Formula	Case	Method	Remark	Shortest nonbonded distance from adsorbate Ge to surface O [Å]	Largest change in Ge-H bond length on adsorption [Å]
GeH4 adsorbed on amorphous SiO2 with 4.1 Si-CH3 per nm²	coverage 0.69 per nm², intact	r2SCAN+rVV10	one small patch, and a learned potential made the glass	3.39	0.005